Task: estimate the DFT-PBEsol result for Ni8B3C (P422) (+1.2% (110) biaxial strain).
Answer: cell volume per atom 8.6 Å^3/atom

Task: estimate the DFT-HSE06 result for ordered Mg0.5Zn0.5PbTe2 (P3m1).
Answer: calculated E_gap 1.29 eV

Q: What does RPA@r2SCAN give for CdAg3 (C2/m)?
A: The ΔHf is -0.05 eV/atom.

Q: What does HSEsol give for W3VS6Se2 (P3m1)?
A: The net magnetic moment μ is 0.08 μB/atom.

Task: estimate the DFT-r2SCAN result for Fe3AlSiGe (P4/nmm).
Answer: ΔHf -0.08 eV/atom

Q: What does DFT-PBEsol give for MnCu2B4 (Immm)?
A: The frequency of the lowest Γ-point optical mode (negative values denote imaginary frequencies) is 117.2 1/cm.

Task: estimate the r2SCAN0 result for NaAgO2 (Cmcm).
Answer: calculated E_gap 3.05 eV

Task: estimate the rev-vdW-DF2 result for VPtS3Se (P3m1) (spins alternating (10-10) planes).
Answer: net magnetic moment μ 0.00 μB/atom

Task: estimate the HSE06+BSE result for YLuC3N6 (Cm) (fixed YScC3N6 cell).
Answer: reflectance at 589 nm 14.41 % and refractive index at 589 nm 2.224

Q: What does DFT-PBEsol give for ordered In0.5Al0.5N (P3m1) (remark: without LO-TO splitting)?
A: The highest Γ-point phonon frequency is 755 1/cm.

Q: What does DFT-r2SCAN give for YbBiO4 (I41/amd) (remark: doubtful)?
A: The harmonic average of the effective mass of holes over crystal directions is 1.223 mₑ.

Q: What does PBEsol+DMFT give for CoPd5 (P-6m2) (-0.8% (0001) biaxial strain)?
A: The largest screened d-shell local moment in the paramagnetic phase is 1.833 μB and the max. instantaneous d moment is 2.027 μB.

Q: What does r2SCAN0 give for ordered Ge0.75Si0.25 (Pmma)?
A: The calculated Eg^dir is 1.829 eV.

Task: estimate the B3LYP result for MgCuCl3 (R-3).
Answer: calculated E_gap 4.77 eV

Task: estimate the DFT (LDA) result for HfTaS3Se (Cm).
Answer: electronic density of states near the Fermi level (within about 0.2 eV) 0.359 states/eV per atom

Q: What does TM give for Pb3Ge2Sn (I-4m2) (-2.25% (001) biaxial strain)?
A: The electronic density of states near the Fermi level (within about 0.2 eV) is 0.274 states/eV per atom.